Formula & Case & Method & Remark & Trap energy E$_T$ − E$_V$ for the +2/0 transition, with respect to the a-ZrO$_2$ valence band [eV] \\
\hline
an O vacancy near the interface of amorphous ZrO2 on amorphous Al2O3 & 1.9 Å into the amorphous Al2O3 from interface 1 & r2SCAN meta-GGA & one site in one model; the glass itself may hold the carrier; includes a wider rearrangement of the stack; a lower structure may be missing; the same calculation in HSE06 missed its lab check & 3.73 \\